Calculated properties

- In-on-Hf substitutional defect near the amorphous HfO₂/amorphous In₃GaZn₂O₈ heterointerface, within a-HfO₂, 5.6 Å beyond interface 2, first shell of 6 O: DFT-HSE06 (remark: one site in one model; a metastable level; this method missed its lab check) optical (vertical) transition level ε_opt(0→-1) with respect to the valence band maximum of amorphous In₃GaZn₂O₈ 2.53 eV, Franck-Condon relaxation energy in charge state -1 after the vertical transition from 0 1.41 eV, configuration coordinate displacement ΔQ for the 0/-1 transition 5.7 amu^½ Å